Calculated properties

CPa2Pb in P63/mmc, no. 194 / PBEsol / resistivity anisotropy ρ_max/ρ_min: 1.78 / intrinsic (phonon-limited) resistivity along the easy transport direction at room temperature: 17.47 μΩ cm
Ba2PdRh3 in R-3m, no. 166 / PBEsol / D_calc: 9.69 g cm⁻³ / total density of states (TDOS) at E_F: 1.17 per eV per atom